Crystal & Space group & Case & Theory & Remark & Result \\
\hline
H-free a-SiO_xC_y with 9 at.% C (cell composition Si$_{42}$C$_{10}$O$_{64}$) & - & reaction Si-C + H2S → Si-SH + H-C of one molecule with one Si-C bond, for cleavage of one typical Si–C bond of length 1.88 Å, Si center bound to 2 O and 2 C, departing C bound to 4 Si, angles at C of 87°, 109° and 139° to the bond & r²SCAN+rVV10 & the glass is a bond-switching model & ZPE correction to the energy of the reactant complex (relative to the isolated molecule and pristine glass) 0.05 eV; change in zero-point energy from the isolated gas molecule and empty glass to the transition state 0.00 eV; ZPE correction to the reaction energy (from the gas-phase molecule and pristine glass) 0.17 eV \\
clean anatase TiO$_{2}$(101) surface & - & ordered monolayer of the thiol C11H25NS (R-SH → RS* + H*, R = 11-aminoundecyl, H* on a surface anion), packing density 3.45 molecules/nm², 2 per supercell & rev-vdW-DF2 & protons moved, so the layer isn't quite the equation's product & number of tail bonds in the gauche conformation 0 per cell; avg. no. of bonds to substrate 1 per molecule; mean S_ads–Ti_surf bond length 2.59 angstrom \\
diamond-cubic germanium & - & substitutional cadmium atom (Cd$_{Ge}$), at the measured lattice, charge -1, spin 1/2, about Cs symmetry, nucleus: Ge with 4 Ge at 2.44 to 2.46 Å, 6.25 Å from the atom with the most spin, mean of 2 alike & DFT-HSE06 & probably depends on the cell's size; sensitive to the k-mesh; the isotropic part lacks core polarization & ⁷³Ge isotropic HF parameter a -3.21 MHz; ⁷³Ge dipolar hyperfine constant T (A∥ = a$_{iso}$ + 2T) -1.86 MHz \\
monoclinic zirconium oxide & - & fluorine substituting for oxygen complexed with yttrium substituting for zirconium (F$_{O}$–Y$_{Zr}$), charge +1, spin 1/2, on the O site with 3 Zr at a mean 2.09 Å, about C1 symmetry, nucleus: Y with 6 O at 2.17 to 2.40 Å and 1 F at 2.23 Å, part of the defect, 2.4 Å from the atom with the most spin & DD-PBE0 on HSE06 geometries & - & local spin population from Voronoi analysis -0.001 electrons \\
SnO$_{2}$ in the amorphous state & - & reaction Sn-O + HCl → Sn-Cl + H-O of one molecule with one Sn-O bond, single typical site: bond length 2.22 Å, Sn under attack with 7 O neighbors, departing O with 3 Sn neighbors and angles to the bond of 113° and 139° & r²SCAN on r²SCAN+rVV10 geometries & the same calculation in r2SCAN+rVV10 missed its lab check on reaction energies; a learned potential made the glass; other bonds change too; the search is unsure in glasses with a metal; the molecule falls apart with no barrier; the attacked bond doesn't fully break & reaction energy ΔE referenced to the isolated molecule and the bare glass, negative if favorable 2.53 eV \\
amorphous In-Zn-O with In:Zn = 2:1 & - & In atom (bonded to 6 O; to 5 O without the defect; 3.46 Å from the defect) at an O vacancy (charge 0; the missing O was bonded to 1 In and 2 Zn; nearest metals Zn at 1.7 Å, In at 1.8 Å, Zn at 2.4 Å, In at 3.5 Å and In at 3.5 Å) & DFT-r2SCAN & such values missed their lab check, which had only other elements; a learned potential made the glass; includes a lasting rearrangement of the glass & ¹¹⁵In NMR quadrupolar coupling parameter C_Q -268 MHz; η$_{Q}$ 0.88 \\
SiO$_{2}$(101) (α-cristobalite, 4.9 single silanols/nm²) & - & band of the O-H stretch of OH bonded to Si and Sn (one mode per cell) at the reacting site before the step Sn-O-H* + HfCl4 → Sn-O-HfCl3* + HCl (earlier: SnCl4 binds at O-H and loses Cl as HCl, then H2O replaces the grafted group's Cl with OH, releasing HCl (three times)), cell area 1.6 nm² & DFT-PBEsol & - & average length of the stretching bonds 0.981 angstrom \\
SiH$_{2}$Cl$_{2}$* on Si-terminated C54-TiSi$_{2}$(111) with 4.4 preadsorbed CH$_{3}$CH(CH$_{3}$)O* per nm² & - & surface cell area 1.36 nm² & optB88-vdW//rev-vdW-DF2 & the same calculation in rev-vdW-DF2 missed its lab check on clean surfaces; the surface itself rearranges; the layer rearranges into a lower form than its reference; an adsorbed state may be short-lived; the search may have missed a lower arrangement of the layer; it binds differently on the clean surface & ΔE$_{ads}$ relative to the clean surface (positive = weaker adsorption) 0.05 eV \\
S on C's site with added H near the SiO$_{2}$/4H-SiC(11-20) interface & - & 2.2 Å from interface 1, 4H-SiC side & DFT-HSE06 & one site in one model; a metastable level; this method missed its lab check & Fermi level above the 4H-SiC VBM at which charge states 0 and -1 have equal formation energy 2.63 eV \\
HfSiO$_{4}$ in the amorphous state & - & reaction Si-O + NH3 → Si-NH2 + H-O of one molecule with one Si-O bond, initial adsorbate-free structure, one representative bond, r = 1.62 Å, attacked atom Si (neighbors O ×4), leaving atom O (neighbors Si ×2, bond angle 138°) & r²SCAN+rVV10 & a learned potential made the glass & Bader effective charge of the Si being attacked 3.26 e; Bader charge q(O) of the leaving atom -1.63 e \\
HfH$_{3}$(CH$_{3}$O) + SiH$_{4}$ → HfH$_{4}$ + SiH$_{3}$OCH$_{3}$ TS (ligand exchange, gas phase) & - & singlet reaction channel & ωB97X-D3(BJ) & - & r(Si–O) for the bond being formed 1.86 angstrom; Mayer bond order between the bond-forming Si and O atoms 0.55 \\
near-interfacial oxygen vacancy in the HfO$_{2}$/GaN(0001) system & - & GaN(000-1)/a-HfO$_{2}$, N face, interface 2, 1.5 Å into a-HfO$_{2}$, site coordinated by 3 Hf, Fermi energy at the GaN valence-band edge, vs. O$_{2}$ molecules & HISS & one site in one model; the defect moves or rebonds away from this site; not checked against measurements & ΔE$_{f}$, charge state 0 6.45 eV \\
monoclinic hafnium dioxide & P2$_{1}$/c & silicon substituting for hafnium complexed with tin substituting for hafnium (Si$_{Hf}$–Sn$_{Hf}$), most favourable atomic arrangement for each defect charge & DFT-r2SCAN & the supercell may bias an open shell's anisotropy; not checked against measurements & lowest eigenvalue of the elastic dipole tensor in charge state +1, with the Fermi level at the VBM (positive for lattice expansion) -7.5 eV; middle principal elastic dipole moment at charge +1, Fermi level at VBM (sign convention: positive expands the crystal) 5.2 eV; maximum eigenvalue of the elastic dipole tensor P$_{ij}$ for q = +1 and E$_{F}$ = E$_{VBM}$ (positive = expansive) 12.4 eV \\
amorphous Ga-Zn-O with Ga:Zn = 1:1 & - & Zn atom (bonded to 4 O; 2.78 Å from the defect) at interstitial H (charge -1; as H on metal; nearest metals Zn at 1.6 Å, Zn at 2.2 Å, Zn at 2.4 Å, Zn at 2.8 Å and Ga at 2.8 Å) & LAK on r²SCAN geometries & such values missed their lab check; a learned potential made the glass; usually not the lowest form at this charge; includes a lasting rearrangement of the glass & ⁶⁷Zn NQCC (C_Q) -17.3 MHz \\
amorphous SiO2 between TiN(001) electrodes with 1.7 more O per nm² & - & O atom (bonded to 2 Si at 1.64 to 1.75 Å and 1 Ti at 2.18 Å; 3.3 Å from the defect's centre; 2.1 Å into the amorphous SiO2 from the electrode's outer plane) at F on O's site (2.0 Å into the amorphous SiO2 from the electrode's outer plane) in a stack & PBEsol ΔSCF on r²SCAN geometries & atoms' shifts narrowly missed their lab check; one small model of the interface; the shift's zero is unsure by a few tenths of an eV & O 1s core-level shift relative to the mean binding energy 3 to 5.5 Å from the metal in defect-free amorphous SiO$_{2}$ 0.01 eV; initial-state contribution to the O 1s core-level shift relative to the average line 3 to 5.5 Å from the metal in defect-free amorphous SiO$_{2}$ 0.80 eV; O 1s ΔBE, final-state part (ref. mean line 3–5.5 Å from the metal in defect-free a-SiO$_{2}$) -0.79 eV \\
reaction Si2Cl6* → 2 SiCl3* on Ni/Si-terminated NiSi(111) precovered with 0.6 iPr-dad per nm² & - & 1.54 nm² cell, iPr-dad: 1,4-diisopropyl-1,4-diazabutadiene & harmonic transition-state theory on rev-vdW-DF2 & this method missed its lab check on clean surfaces' barriers; only an estimate, as no saddle converged; may be too fast, as any rise to the separated fragments isn't counted & lg(k$_{fwd}$/s⁻¹) at 200 °C 7.6; lg(k$_{fwd}$/s⁻¹) at 300 °C 8.4; lg(k$_{fwd}$/s⁻¹) at 400 °C 9.0; log₁₀ of the reaction probability per gas-surface collision at 300 °C, without blocking by the layer -3.2 \\